First-principles data

When DyHfB<sub>4</sub>(10-13) (P6/mmm, No. 191) is calculated with r2SCAN, the specific surface energy is 2.72 J/m2.
We ran r2SCAN+rVV10 on SrZr(BO<sub>3</sub>)<sub>2</sub> (R-3, No. 148) and found that its net magnetic moment μ is 0.00 μB/atom.
We ran r2SCAN+rVV10 on Cu2TiTe3 (C2/m) (wavelength: 500, thickness: 10) and found that its reflectivity at 500 nm is 43 %, its LSPR quality factor −ε′/ε″ (λ = 500 nm) is 0.00, its lightness L* is 71, its a* (CIE 1976 L*a*b*) is 0.00, its CIELAB b* is 0.0 and its C* is 0.0.
When Ba3In2O6 (I4/mmm) is calculated with r2SCAN, the density ρ is 6.40 g/cm³, the energy relative to the most stable decomposition products is -16 meV atom⁻¹ and the cohesive energy E<sub>c</sub> is 4.94 eV atom⁻¹.